Computed values

hybrid DFT (HSE06) predicts that Cu2CdGeTe2S2 in C2 has a net magnetic moment μ of 0.0 μB per atom.
r2SCAN+rVV10 gives Cu6As4S9 in P1 a net magnetic moment μ of 0.0 μB per atom.
G0W0@r2SCAN, with spin-orbit coupling where it matters, at 300 K predicts that In4Se3S in R3m (start: r²SCAN, carriers: electrons) has a G0W0 electron density-of-states effective mass of 0.15 m₀.
DFT (r2SCAN) predicts that the TlICl4 (0 0 1) surface in I4/mcm has an E_surf of 0.1 J/m2.
r2SCAN+rVV10 predicts that Ba2Ag2Te3 in C2/m has a lattice contribution to the thermal conductivity along a at 300 K (Boltzmann transport, r2SCAN functional) of 0.49 W/mK, a component of the lattice thermal conductivity tensor along b at 300 K (DFT-r2SCAN, BTE) of 0.57 W/mK, a κph ∥ c (300 K, BTE, r2SCAN) of 0.50 W/mK, a mean free path above which phonons carry half of the heat at 300 K (Boltzmann transport, r²SCAN) of 20.4 nm, an average lattice thermal conductivity κL at 300 K without isotope scattering (Boltzmann transport equation, r2SCAN) of 0.51 W/mK and a 4ph scattering rate Γ_4ph normalised by the total rate for heat-carrying modes at 300 K (BTE with r2SCAN force constants) of 23.3 %.
r2SCAN, from the optical spectrum predicts that VW2MnB4 in Pmm2 has a free-carrier plasma energy of 4.32 eV.
DFT (r2SCAN) predicts that SrNiSn in Pnma has a mass per unit volume of 6.38 g cm⁻³, an energy relative to competing phases of 132 meV atom⁻¹, a cohesive energy (E_coh) of 3.63 eV/atom and a density of states at the Fermi energy of 0.56 per eV per atom.
DFT (r2SCAN) predicts that ZnBeTe2 in I-42d has a mass per unit volume of 5.37 g cm⁻³, an energy relative to competing phases of 7 meV atom⁻¹ and a cohesive energy (E_coh) of 2.96 eV/atom.